DFT results

cubic Mg2Si, Al_Mg, site fraction 1/32 / LDA (remark: doubtful: it includes the strain energy of another functional's geometry) / substitution energy: 0.61 eV
ZnCdMgO3 (P21/m), Cu_Cd, site fraction 1/4 / r²SCAN / substitution energy: 1.27 eV
MgZn2Te3 (Imm2), Al substituting for Zn, 1 in 10 / AM05 (remark: doubtful: it includes the strain energy of another functional's geometry) / substitution energy: 1.18 eV
LiC (Immm), N_C, site fraction 1/16 / r²SCAN / substitution energy: -0.37 eV
IrLaGe3 (I4mm), As_Ge (5-fold site), site fraction 1/15 / r²SCAN / substitution energy: -0.26 eV
L12 InPt3, Cd_In, site fraction 1/8 / LAK (remark: doubtful: it includes the strain energy of another functional's geometry) / substitution energy: 0.82 eV
Sn3SiGe2C6 (Cm), Ga_Ge, site fraction 1/6 / rSCAN (remark: doubtful: it includes the strain energy of another functional's geometry) / substitution energy: 0.53 eV
GeSiO4 (Cmmm), F_O (next to 1 Ge and 2 Si), site fraction 1/16 / GGA-PBE / substitution energy: 1.72 eV
TiHfO4 (Cm), Nb_Ti (6-fold site), site fraction 1/8 / r²SCAN (remark: doubtful: it includes the strain energy of another functional's geometry) / substitution energy: 1.53 eV
Na3AsSe3 (P213), I_Se, site fraction 1/12 / LDA (remark: doubtful: it includes the strain energy of another functional's geometry) / substitution energy: -0.24 eV
Bi4I3Br (Cm), Pb_Bi (site 3 of 4), site fraction 1/12 / r2SCAN+rVV10 (remark: doubtful: it includes the strain energy of another functional's geometry) / substitution energy: -0.03 eV
AlGa4P2As3 (Cm), Se_As (site 2 of 3), site fraction 1/9 / PBEsol+D3 (remark: doubtful: it includes the strain energy of another functional's geometry) / substitution energy: 0.33 eV
ZrTaC2 (R-3m), Ti substituting for Ta, 1 in 7 / GGA-PBE / substitution energy: -0.33 eV
Zr3GeO8 (I-42m), Sc substituting for Zr (4-fold site), 1 in 6 / GGA-PBEsol / substitution energy: 2.59 eV
Ga4P2AsSb (P3m1), Si substituting for Sb, 1 in 4 / PBE+D3 (remark: doubtful: it includes the strain energy of another functional's geometry) / substitution energy: 0.04 eV
GaAl3As3Bi (R3m), Sn_Ga, site fraction 1/4 / GGA-PBEsol / substitution energy: 1.07 eV
NbTaC (P3m1), B_C, site fraction 1/9 / AM05 (remark: doubtful: it includes the strain energy of another functional's geometry) / substitution energy: 0.71 eV
Al4CuNi3 (P4/mmm), Pt_Ni (site 2 of 3), site fraction 1/12 / GGA-PBE (remark: doubtful: it includes the strain energy of another functional's geometry) / substitution energy: -0.66 eV
AlInYN3 (P3m1), Zn_Al, site fraction 1/9 / PET-OMat-S (machine-learned potential) / substitution energy: 2.58 eV
GeSSe (C2), Ga_Ge, site fraction 1/12 / GGA-PBEsol / substitution energy: 0.25 eV
SnGe15 (P3m1), As_Ge (site 5 of 15), site fraction 1/45 / r2SCAN+D3(BJ) (remark: doubtful: it includes the strain energy of another functional's geometry) / substitution energy: 0.57 eV
WMoS2Te2 (P-6m2), Se substituting for S, 1 in 8 / rev-vdW-DF2 / substitution energy: 0.37 eV
GeSi2C2Sn (P3m1), B_C (site 4 of 4), site fraction 1/12 / SevenNet-l3i5 (machine-learned potential) / substitution energy: 0.32 eV
SnSi7 (P-43m), Bi substituting for Si (next to 3 Si and 1 Sn), 1 in 28 / PET-OMAD-S (machine-learned potential) / substitution energy: 1.17 eV